Within DFT (PBE), lithium iron nitride (Ibam) is found to have a theoretical band gap of 0.86 eV.
ordered Mg0.5Zn0.5BeSe2 (I-4) was studied in r2SCANh, where its theoretical band gap equals 3.75 eV.
Ho4OsCd3 (Im-3m) was studied in r2SCAN meta-GGA (remark: 4f levels left out), where its theoretical band gap equals 0.00 eV.
KCoVO4 (R-3) was studied in r2SCAN+U+rVV10, where its theoretical band gap equals 2.58 eV.
Rb2Pb2O3 (I213) was studied in HSE06 hybrid DFT, where its theoretical band gap equals 2.54 eV.
RbC8I (Imm2) was studied in HSE06 hybrid DFT, where its theoretical band gap equals 0.00 eV.
W2Te3S (Cm) was studied in HSE06 hybrid DFT, where its theoretical band gap equals 1.30 eV.
copper(II) chloride (C2/c) was studied in r2SCAN+rVV10, where its theoretical band gap equals 0.88 eV.
Within an optimally tuned hybrid with spin-orbit coupling, double perovskite Sr2YSbO6 is found to have a theoretical band gap of 6.69 eV.
FeCoP2 (Pmc21) was studied in r2SCAN meta-GGA, where its theoretical band gap equals 0.00 eV.
Within HSE06 hybrid DFT, CsNaSnAs2 (I-4m2) is found to have a theoretical band gap of 0.41 eV.
Ba2CuWO6 (C2/c) was studied in r2SCAN meta-GGA, where its theoretical band gap equals 1.08 eV.